Calculated properties

We ran SevenNet-0+D3(BJ) (machine-learned potential) on MgSn3O4 (space group I4mm) and found that its second-order elastic constant C44 is 2.06 GPa and its Hill-averaged Poisson ratio is 0.331.

We ran MACE-MPA-0 (machine-learned potential) on tetragonal Ti₂MnFePd₂Al₂ (space group P4̄m2) and found that its second-order elastic constant C44 is 81.95 GPa, its Hill-averaged Poisson ratio is 0.304, its polycrystalline longitudinal sound velocity is 5.506 km s⁻¹, its v_t (polycrystal) is 2.921 km s⁻¹ and its elastic-constant Debye temperature T_D is 404.8 K.

When tetragonal MnNi₅In₄ (space group P4/mmm) is calculated with PET-OMat-S (machine-learned potential), the second-order elastic constant C44 is 63.06 GPa, the Hill-averaged Poisson ratio is 0.345, the polycrystalline longitudinal sound velocity is 4.367 km s⁻¹, the v_t (polycrystal) is 2.125 km s⁻¹ and the elastic-constant Debye temperature T_D is 288.8 K.

We ran PET-OMat-S (machine-learned potential) on Hf4Fe2IrRh (space group P4/mmm) and found that its second-order elastic constant C44 is 60.15 GPa, its Hill-averaged Poisson ratio is 0.351, its polycrystalline longitudinal sound velocity is 4.215 km s⁻¹, its v_t (polycrystal) is 2.021 km s⁻¹ and its elastic-constant Debye temperature T_D is 264.7 K.